Zn-substituted wurtzite BeO (25% cation-site substitution), zero stress, single Be36Zn12O48 SQS, lowest-energy unconstrained switching path found, 48 f.u. reversed by r²SCAN+rVV10 -> transition-state cell volume normalised by the number of cation sites 16.22 Å^3, c/a ratio at the transition state 1.661, theoretical E_gap (at the transition state) 4.49 eV
CH3CH2CH2C(ads) → CH3CH2CHC(ads) + H(ads) on CoSi2(110) with mixed Co/Si termination by optB88-vdW//rev-vdW-DF2 (remark: the same calculation in rev-vdW-DF2 missed its lab check) -> activation energy from the adsorbed reactant 0.90 eV
SiH(NH2)2–H molecule in an aqueous medium, dash indicates the target bond, before onset of attack by ωB97M-V/SMD//B3LYP-D4 -> bond order (Wiberg) of the Si–H linkage to the departing fragment 0.90, q_IAO(central Si) 1.24 e, IAO-derived partial atomic charge on the H being displaced -0.20 e, highest occupied MO energy -9.402 eV, LUMO energy level (E_LUMO, potentially a diffuse state) 1.186 eV
MoS2 (2H polytype, P63/mmc) containing 3.7×10²⁰ Sb atoms per cm³ on 1% of its S lattice sites, bulk layered material, ordered neutral dopants, lattice constants fixed at pristine r2SCAN+rVV10 values, SOC neglected by LAK on r²SCAN+rVV10 geometries (remark: not checked against measurements) -> valence band maximum relative to the Fermi level in the undoped crystal with the same hole density and a uniform neutralising background 0.243 eV
Pd (palladium) in Fm-3m, cubic, (111)[-1-12] shear loading, all other σij = 0 by RPBE (remark: the same calculation in r2SCAN missed its lab check; in r2SCAN an instability sets in before the peak) -> ideal shear strength (ISS) taken as the first peak in true stress 6.12 GPa
2H-molybdenum diselenide in P63/mmc, hexagonal, Ag-for-Mo substitution by r²SCAN+rVV10 with HSE06 band edges (remark: not converged with the cell's size; less sure for a partly filled d or f shell) -> (+/0) charge transition level above the VBM 0.23 eV, (+/0) charge transition level below the CBM 1.16 eV
Ni (nickel) in Fm-3m, cubic, Br–vacancy complex, FM order, vacancy fraction at its equilibrium value, P_Br2 = 1 bar, formation of compound phases not considered by r²SCAN on rescaled RPBE geometries (remark: not checked against measurements; this functional tends to overestimate metals' moments) -> common logarithm of the equilibrium Br-to-host atom ratio in solid solution at 100 °C -41.8, common logarithm of the equilibrium Br-to-host atom ratio in solid solution at 400 °C -24.8, common logarithm of the equilibrium Br-to-host atom ratio in solid solution at 800 °C -16.9
amorphous indium gallium oxide with an atomic In:Ga ratio of 1:2, O atom (bonded to 2 In and 1 Ga; 2.93 Å from the defect) at interstitial H (charge -1; as a hydroxyl; nearest metals Ga at 2.4 Å, Ga at 2.5 Å, Ga at 2.8 Å, In at 2.9 Å and In at 3.2 Å) by r2SCAN (remark: such values missed their lab check; a learned potential made the glass; metals trap two of the electrons, and in HSE06 such forms are almost never as stable as charge +1; includes a lasting rearrangement of the glass) -> C_Q (e²qQ/h) of ¹⁷O 5.27 MHz, electric field gradient asymmetry parameter 0.16
reaction of adsorbed cyclo[CCHCHCHCHCH] with adsorbed O to adsorbed cyclo[CCCHCHCHCH] and OH on Ir(100) by r²SCAN+rVV10//rev-vdW-DF2 (remark: not checked against measurements) -> surface reaction energy ΔE, each adsorbate in its own cell -0.37 eV
acidic hydrolysis of Si(OH)3-OSi(NH2)3 (a SiON cluster model) at the Si-O bond by H3O⁺ in aqueous solution, 3 extra explicit H2O, [etchant] = 1 M, associative pathway by ωB97M-V/C-PCM//B3LYP-D4 (remark: this method missed its lab check; the change with temperature is unreliable) -> log10(k_Eyring/s⁻¹) per bond at 80 °C with 1 mol/L etchant -2.4, log10(k_Eyring/s⁻¹) per bond at 160 °C with 1 mol/L etchant 0.6
CH3CH(CH3)OH(ads) → CH3CH(CH3)O(ads) + H(ads) on Ti5Si3(0001) with mixed Si/Ti termination by optB88-vdW//rev-vdW-DF2 (remark: the same calculation in rev-vdW-DF2 missed its lab check; the program warned about an electronic state; the saddle is mainly another motion than the bond's breaking) -> activation energy from the adsorbed reactant 0.13 eV, saddle-point energy with respect to the gaseous reactant -1.14 eV
MgO in Fm-3m, Tc on Mg's site, net spin 3 μB at charge +2 and 2 μB at charge +1 by HISS (remark: such values missed their lab check) -> spectral width of the emission at T = 0 K (h⁺ capture, initial q = +1) 0.75 eV
amorphous indium gallium zinc oxide with an atomic ratio of In:Ga:Zn = 3:2:1, O atom (bonded to 3 Ga; 3.71 Å from the defect) at interstitial H (charge -1; as a hydroxyl; nearest metals Ga at 2.6 Å, Ga at 2.6 Å, In at 2.6 Å, Ga at 2.6 Å and In at 2.7 Å) by r2SCAN (remark: not checked against measurements; a learned potential made the glass; it may ionize in a larger cell; metals trap two of the electrons, and in HSE06 such forms are almost never as stable as charge +1; without the cell's charged background, about 0.2 eV higher per unit of positive charge; with the core hole its sign may differ) -> initial-state O 1s core-level binding energy shift relative to the O average in the defect-free film 0.42 eV, defect-induced initial-state shift in the O 1s binding energy of the same atom 0.07 eV
Cu at the (114)[1-10] Σ9 STGB of bcc W, substitutional at W site, 4.69 solute atoms/nm² by PBEsol + Landauer transport (remark: the same calculation in r2SCAN missed its lab check on pure metals' clean boundaries; the functionals differ widely on the added resistance; may not be converged) -> solute-induced increase in specific grain boundary resistance 0.36 fΩ m², RA 1.58 fΩ m², mean reflection coefficient for electrons 60.1 %, area-normalized Landauer conductance 0.3791 ×10¹⁵ S/m²
TaN (tantalum nitride) in P-6m2, hexagonal, S in an interstitial position, most stable configuration, S on the site of a displaced N atom, 6 Ta and 4 N neighboring S, host N left off lattice positions, relative to S2 gas by PBEsol on rescaled r²SCAN geometries (remark: not checked against measurements; the small cell strains the interstitial, raising its energy) -> heat of solution without zero-point correction 5.86 eV, dissolution energy with r2SCAN zero-point correction 5.93 eV
amorphous Ga-Zn oxide (Ga:Zn = 5:1), Zn atom (bonded to 4 O; 3.44 Å from the defect) at interstitial H (charge -1; as a hydroxyl; nearest metals Ga at 2.4 Å, Ga at 2.5 Å, Ga at 2.5 Å, Ga at 2.7 Å and Ga at 2.9 Å) by HSE06 on r²SCAN geometries (remark: such values missed their lab check; a learned potential made the glass; metals trap two of the electrons; includes a lasting rearrangement of the glass) -> ⁶⁷Zn quadrupole coupling C_Q (eQV_zz/h) 17.5 MHz